Simulation summary

compound  space group  theory  E_form [eV atom⁻¹]
MnScSe3  #148  r²SCAN  -1.28